DFT results

DFT-r2SCAN run on a-Ga-Zn-O (cation ratio Ga:Zn = 2:1), O atom (bonded to 2 Ga and 1 Zn; 3.48 Å from the defect) at an O vacancy (charge 0; the missing O was bonded to 2 Ga and 2 Zn; nearest metals Zn at 1.6 Å, Zn at 1.6 Å, Ga at 1.9 Å, Ga at 2.5 Å and Ga at 3.5 Å) (remark: such values missed their lab check; a learned potential made the glass) finished: quadrupole coupling C_Q of ¹⁷O = 5.13 MHz, field-gradient asymmetry η = 0.13
RPBE on rescaled PBEsol geometries run on nickel (Fm-3m), freestanding NW (wire axis ∥ [100], D = 1 nm), 26 atoms per unit cell, T = 300 K, transport along the wire axis (remark: not checked against measurements; a lower magnetic state may have been missed) finished: ballistic conductance = 12.0 G₀, ballistic conductance per cross-sectional area = 1.13 ×10¹⁵ S/m², ratio to the bulk's ballistic conductance per area = 0.641, ratio to the bulk's conductivity (at the same constant relaxation time) = 0.676, share of the ballistic conductance in the majority spin channel = 49 %
DD-RSH-CAM run on ScAl7N8 (Cm), Ca on Al's site, an ordered alloy, on the 2a site with 4 N neighbours at a mean 1.91 Å (remark: this method missed its lab check on levels) finished: zero phonon line (electron capture at charge 0) = 4.36 eV, relaxation energy (electron capture at charge 0) = 0.86 eV, mean phonon energy (electron capture at charge 0) = 75 meV, lower bound on the Huang Rhys factor (electron capture at charge 0) = 11.4, classical barrier to nonradiative capture (electron capture at charge 0) = 3.54 eV, emission peak if radiative (electron capture at charge 0) = 3.49 eV
r2SCAN with HSE06 band edges run on Zn₃MgSe₄ (P-43m), Ir_Zn center, alloy with ordered site occupancies finished: zero phonon line (electron capture at charge +1) = 1.72 eV, relaxation energy (electron capture at charge +1) = 0.36 eV, mean phonon energy (electron capture at charge +1) = 23 meV, lower bound on the Huang Rhys factor (electron capture at charge +1) = 15.9, classical barrier to nonradiative capture (electron capture at charge +1) = 1.29 eV, emission width at 300 K (electron capture at charge +1) = 0.33 eV
r2SCAN with semicore states run on amorphous In-Ga-Zn oxide (In:Ga:Zn = 5:1:3), O atom (bonded to 3 In at 2.04 to 2.10 Å), defect-free, quenched sample 5 (remark: such values missed their lab check; a learned potential made the glass) finished: quadrupole coupling C_Q of ¹⁷O = 3.98 MHz
LAK on r2SCAN geometries run on a-In–Ga–Zn–O with cation ratio In:Ga:Zn = 1:4:1, In atom (bonded to 5 O at 2.00 to 2.24 Å), quenched structure 7, no defects (remark: such values missed their lab check, which had only other elements; a learned potential made the glass) finished: quadrupole coupling C_Q of ¹¹⁵In = 136 MHz
HSE06 on r2SCAN geometries run on a-In-Zn-O (cation ratio In:Zn = 2:1), O atom (neighbours Zn at 1.94 Å (which has 4 O), In at 2.05 Å (3 O), In at 2.14 Å (5 O); 4.84 Å from the defect) at an O vacancy holding one H (charge 0; as H on metal; the missing O was bonded to 2 In and 2 Zn; nearest metals Zn at 1.8 Å, Zn at 2.1 Å, In at 2.5 Å, In at 2.8 Å and In at 3.1 Å) (remark: a learned potential made the glass; it may ionize in a larger cell; this form is never the stable one in HSE06) finished: net s spin on the atom (in its PAW sphere) = 0.008 electrons, net p spin on the atom (in its PAW sphere) = 0.060 electrons
ωB97M-V/SMD//B3LYP-D4 run on second transition state in the aqueous cleavage of the In-O bond of [In(OH)3-OSi(OH)3]⁻ (a cluster model of a silicate of In) by HCl, 3 further explicit waters, etchant at 1 mol/L, its parts already together, a path on which the metal first binds the new group; at this point: 2 H transfers finished: In-O Wiberg bond order (bond to the leaving group) = 0.24